Computed values

The neutral gold self-interstitial in monoclinic AgAu₂Nb (Cm) (36 atoms/cell) was studied in r2SCAN, where its largest atomic shift in the host crystal equals 2.057 Å.
Within r2SCAN, the neutral calcium self-interstitial in tetragonal In₆ScCa (P4/mmm) (32 atoms/cell) is found to have a largest atomic shift in the host crystal of 3.129 Å.
Within rVV10, a neutral Cu interstitial in I (P2/c) (32-atom cell) is found to have a largest atomic shift in the host crystal of 0.162 Å.
Within r2SCAN, a neutral N interstitial in Ni8Cu3 (C2/m) (33-atom cell) is found to have a largest atomic shift in the host crystal of 0.128 Å.
A neutral Sr interstitial in Sr8ZnBi5 (I-4) (28-atom cell) was studied in r2SCAN, where its largest atomic shift in the host crystal equals 3.869 Å.
The neutral nitrogen self-interstitial in tetragonal AgTi₂ZrN (P4/mmm) (30 atoms/cell) was studied in r2SCAN, where its largest atomic shift in the host crystal equals 0.195 Å.
Within r2SCAN, a neutral Cu interstitial in LaPbSbO6 (P312) (27-atom cell) is found to have a largest atomic shift in the host crystal of 0.224 Å.
Within r2SCAN, a neutral C interstitial in HfVAl2 (P4/mmm) (32-atom cell) is found to have a largest atomic shift in the host crystal of 0.168 Å.
A neutral xenon interstitial in hexagonal Mo₃WSe₆Te₂ (P-6m2) (36 atoms/cell) was studied in r2SCAN+rVV10, where its largest atomic shift in the host crystal equals 1.812 Å.
A neutral copper interstitial in trigonal TlBaO₆I (P312) (27 atoms/cell) was studied in HSE06 (remark: doubtful: a label or description may not fit the structure that was computed), where its largest atomic shift in the host crystal equals 2.338 Å.
Within PBEsol, a neutral hydrogen interstitial in monoclinic CuCrO₂ (copper(I) chromite) (C2/m) (32 atoms/cell) is found to have a largest atomic shift in the host crystal of 0.045 Å.
The neutral arsenic self-interstitial in monoclinic Cu₂NaK₃As₂ (Pm) (32 atoms/cell) was studied in r2SCAN, where its largest atomic shift in the host crystal equals 1.864 Å.
A neutral O vacancy (site 4 of 4) in YLuNb2O8 (P2) (24-atom cell) was studied in r2SCAN, where its largest atomic shift in the host crystal equals 0.220 Å.
Within r2SCAN+D3(BJ), a neutral oxygen interstitial in trigonal Sn₂Ti₂ZrS₁₀ (P3m1) (45 atoms/cell) is found to have a largest atomic shift in the host crystal of 0.889 Å.
Within r2SCAN, the neutral scandium self-interstitial in hexagonal ZnPt₂Sc (P6₃/mmc) (32 atoms/cell) is found to have a largest atomic shift in the host crystal of 2.309 Å.
A neutral vacant chromium site in tetragonal Cr₂CeCSi₂ (P4/mmm) (24 atoms/cell) was studied in r2SCAN, where its largest atomic shift in the host crystal equals 0.146 Å.
A neutral copper interstitial in monoclinic SnSi₃ (Cm) (40 atoms/cell) was studied in r2SCAN, where its largest atomic shift in the host crystal equals 0.135 Å.
A neutral boron interstitial in monoclinic Mo₂TiHfN₂ (Pm) (24 atoms/cell) was studied in r2SCAN, where its largest atomic shift in the host crystal equals 0.151 Å.
A neutral hydrogen interstitial in hexagonal AlTa₂ZrC₂ (P6₃/mmc) (48 atoms/cell) was studied in r2SCAN, where its largest atomic shift in the host crystal equals 0.090 Å.
A neutral H interstitial in Y2Pt5Cu5 (Pmmm) (24-atom cell) was studied in r2SCAN, where its largest atomic shift in the host crystal equals 0.145 Å.
The neutral antimony self-interstitial in hexagonal Zr₃Hf₂Sb₃ (P6₃/mcm) (32 atoms/cell) was studied in r2SCAN, where its largest atomic shift in the host crystal equals 0.183 Å.
A neutral oxygen interstitial in orthorhombic TlK (Cmce) (24 atoms/cell) was studied in r2SCAN, where its largest atomic shift in the host crystal equals 0.871 Å.
A neutral gallium-on-arsenic antisite (site 4 of 4) in monoclinic Ga₃B₅N₄As₄ (Cm) (32 atoms/cell) was studied in r2SCAN, where its largest atomic shift in the host crystal equals 0.475 Å.
A neutral lithium interstitial in monoclinic Sc₂Br₂Cl (C2/m) (30 atoms/cell) was studied in r2SCAN+D3(BJ), where its largest atomic shift in the host crystal equals 0.207 Å.